Calculated properties

With GGA-PBE, we obtain for Li2PdO2 (Immm) (+3% biaxial strain in the (100) plane) a strain energy Es of 8.533 meV/atom and an average in-plane stress (tensile positive) of 4.422 GPa. Calculations on an atomically thin sheet of hafnium zirconium selenide (Hf4ZrSe10) (+1.2% biaxial strain in its plane) with GGA-PBEsol yield a strain energy Es of 2.848 meV/atom and an average in-plane stress (tensile positive) of 0.981 N/m. With MACE-MPA-0 (machine-learned potential), we obtain for barium tin zirconium oxide (BaSnZr2O6) (Pmm2, No. 25) (-2.4% biaxial strain in the (010) plane) a strain energy Es of 14.84 meV/atom and an average in-plane stress (tensile positive) of -6.780 GPa. With Stillinger-Weber (force field), we obtain for mercury zinc sulfide (HgZnS2) (R3m, No. 160) (-0.8% biaxial strain in the (11-20) plane) a strain energy Es of 1.214 meV/atom and an average in-plane stress (tensile positive) of -1.097 GPa.